Simulation summary

formula, space group, system, method, remark, substitution energy E_sub [eV]
Ti4MoC4N, R-3m, "Ru atom occupying a Mo lattice site, substituted fraction x = 1/4", r²SCAN, -, 1.59
Hf2TiSiO8, I-4m2, "Sb atom occupying a Ti lattice site, substituted fraction x = 1/4", MS1, doubtful: it includes the strain energy of another functional's geometry, 7.58
Ru4Al3B2, P4/mmm, "Ge atom occupying an Al lattice site (next to 2 Al, 4 B and 8 Ru), substituted fraction x = 1/12", WC, doubtful: it includes the strain energy of another functional's geometry, 2.33
Sc3HfC2S2, P3m1, "Te atom occupying a S lattice site (next to 3 Hf and 3 Sc), substituted fraction x = 1/8", OFR2, doubtful: it includes the strain energy of another functional's geometry, 2.76
CsKMgPb, Ama2, "Na atom occupying a K lattice site, substituted fraction x = 1/8", r2SCAN+SOC, doubtful: it includes the strain energy of another functional's geometry, 0.31
Ni3Si, Pm-3m, "Zn substituting for Ni, 1 in 24", HSE06, -, 0.05
W2FeB2, P4/mbm, "Al atom occupying a B lattice site, substituted fraction x = 1/12", vdW-DF-cx, doubtful: it includes the strain energy of another functional's geometry, 3.17
H6NC2OCl, P2_1/m, "Si atom occupying a N lattice site, substituted fraction x = 1/4", PBEsol, doubtful: it includes the strain energy of another functional's geometry, 3.46